Computed values

r²SCAN molecular dynamics run on chlorinated monoclinic HfO2(-111), with 2.3 terminal Cl and 6.9 bridging Cl per nm², one impact of a neutral 15 eV Ar atom, incident along the normal, aimed at a point 0.1 Å from the middle of the widest gap between the top atoms, on a line that passes 0.14 Å from O 0.6 Å below the top and 1.89 Å from Hf 0.1 Å below the top, slab at 0 K (remark: not checked against measurements; one trajectory, not a mean) finished: number of unhealed bond breaks in the slab = 0.00